crystal	symmetry	system	method	remark	⁷³Ge quadrupolar coupling constant [MHz]	Voronoi spin population of the atom [electrons]
rutile GeO$_2$	No. 136	(N$_{\mathrm{O}}$–N$_{\mathrm{O}}$) defect complex, charge -1, spin 1/2, about C1 symmetry, nucleus: Ge with 5 O at 1.87 to 1.93 Å and 1 N at 1.90 Å, 1.9 Å from the atom with the most spin	DD-PBE0 on HSE06 geometries	-	33.4	-0.005
α-quartz SiO2	P3221	Ge on Si's site next to Hf on Si's site, charge -1, spin 1/2, about C1 symmetry, nucleus: Ge with 4 O at 1.79 to 1.96 Å, part of the defect and with the most spin	DD-PBE0 on HSE06 geometries	a lower, rearranged state exists	45.7	0.555